Calculated properties

Within r2SCAN + spin-orbit coupling, MnPt3 [P63/mmc] is found to have a magnetic anisotropy constant of 1.39 MJ/m³, a magnetic anisotropy energy of 0.52 meV per magnetic atom, a magnetic anisotropy field of 4.2 T, a magnetic hardness parameter of 1.58 and a bound on the energy product of 139 kJ/m³.

Sn₄Pt₃IrLa₂ [P4̄m2] was studied in r2SCAN, where its field gradient Vzz (Ir) equals -11.9 ×10²¹ V/m² and its field gradient's asymmetry (Ir) equals 0.00.

CeHf7O16 [P-1] was studied in GW (G₀W₀@r2SCAN), where its calculated band gap with spin-orbit coupling equals 4.08 eV.

La2O2(CO3) [C2/c] (at 300 K) was studied in r2SCAN, where its four phonon percent of heat carrying phonons scattering equals 13 and its tunnelling percent of conductivity equals 16.

Within r2SCAN+rVV10, SnAg₂BaSe₄ [I222] is found to have a rms displacement at 298 K (Ag, a) of 0.153 Å, a rms displacement at 298 K (Ag, b) of 0.187 Å, a rms displacement at 298 K (Ag, c) of 0.195 Å, a rms displacement at 298 K (Ba, a) of 0.136 Å, a rms displacement at 298 K (Ba, b) of 0.125 Å and a rms displacement at 298 K (Ba, c) of 0.112 Å.

Ba2LaPt [P4/nmm] was studied in r2SCAN, where its field gradient Vzz (Pt) equals 4.41 ×10²¹ V/m² and its field gradient's asymmetry (Pt) equals 0.00.

The 193Ir Mössbauer spectrum of Ba5IrAg2 [C2/c] was studied in r2SCAN, where its quadrupole splitting (Ir) equals 0.98 mm/s, its field gradient Vzz (Ir) equals 6.22 ×10²¹ V/m² and its field gradient's asymmetry (Ir) equals 0.35.

Cu₆Eu₂P₅ [I4/mmm] was studied in r2SCAN+U, where its Curie Weiss temperature equals 34 K.

The 197Au nuclear gamma resonance (NGR) spectrum of AuFeY₄ [C2/c] was studied in r2SCAN, where its quadrupole splitting (Au) equals 0.75 mm/s, its field gradient Vzz (Au) equals 6.24 ×10²¹ V/m² and its field gradient's asymmetry (Au) equals 0.92.

Ga₂ZnTe₃S [P1] was studied in r2SCAN+rVV10, where its rms displacement at 298 K (Zn, a) equals 0.119 Å, its rms displacement at 298 K (Zn, b) equals 0.116 Å, its rms displacement at 298 K (Zn, c) equals 0.121 Å, its rms displacement at 298 K (Ga, a) equals 0.109 Å, its rms displacement at 298 K (Ga, b) equals 0.111 Å and its rms displacement at 298 K (Ga, c) equals 0.104 Å.

ZnLaCsTe₃ [Cmcm] was studied in HSE06 + spin-orbit coupling, where its undoped conductivity over relaxation time (900 K) equals 1.9e-05 ×10¹⁸ per Ω m s.

Ca_Al in dicalcium aluminate [Fmmm] (8g position, fractional coordinates 0.32, 0, 0, growth environment where the defect forms most readily) was studied in r2SCAN with HSE06 band edges (remark: further charges may be stable), where its formation energy with Fermi level in mid gap equals 0.58 eV.

Within r2SCAN, SrScRuO6 [P312] is found to have a rms displacement at 298 K (Sr, c) of 0.084 Å, a rms displacement at 298 K (Sr, perpendicular to c) of 0.111 Å, a rms displacement at 298 K (Sc, c) of 0.145 Å, a rms displacement at 298 K (Sc, perpendicular to c) of 0.088 Å, a rms displacement at 298 K (Ru, c) of 0.100 Å and a rms displacement at 298 K (Ru, perpendicular to c) of 0.078 Å.

Co₂TaZr [P2₁/m] was studied in r2SCAN + spin-orbit coupling, where its orbital moments (spins along b, Zr) equals -0.004 μB, its orbital moments (spins along b, Ta) equals -0.002 μB, its orbital moments (spins along [1 0 0.17], Zr) equals -0.013 μB and its orbital moments (spins along [1 0 0.17], Ta) equals -0.005 μB.

Within r2SCAN + spin-orbit coupling, Pt₂PdNi [P4/mmm] is found to have an orbital moments (spins along c, Ni) of 0.036 μB, an orbital moments (spins along c, Pd) of -0.001 μB, an orbital moments (spins along c, Pt) of 0.081 μB, an orbital moments (spins along a, Ni) of 0.017 μB and an orbital moments (spins along a, Pd) of -0.018 μB.

Within r2SCAN, IrBiS [Pca2₁] is found to have a field gradient Vzz (Ir) of -7.20 ×10²¹ V/m² and a field gradient's asymmetry (Ir) of 0.61.